crystal, case, method, remark, quadrupole coupling C_Q of ¹⁷O [MHz]
InGaZnO4 in a low-density amorphous state at 5.24 g/cm³, "O atom (bonded to 1 In, 1 Ga and 1 Zn; 3.33 Å from the defect) at interstitial H (charge -1; as H on metal; nearest metals Zn at 1.7 Å, Zn at 1.8 Å, Ga at 3.3 Å, In at 3.5 Å and In at 3.6 Å)", LAK on r2SCAN geometries, such values missed their lab check; a learned potential made the glass; usually not the lowest form at this charge; includes a lasting rearrangement of the glass, 4.52
amorphous oxide with a metal composition of In:Ga:Zn = 1:4:1, "O atom (bonded to 2 Ga and 1 Zn; 2.73 Å from the defect) at interstitial H (charge -1; as H on metal; nearest metals Ga at 1.5 Å, Zn at 1.7 Å, Ga at 2.9 Å, Ga at 3.3 Å and Ga at 3.4 Å)", LAK on r2SCAN geometries, such values missed their lab check; a learned potential made the glass; usually not the lowest form at this charge, 4.55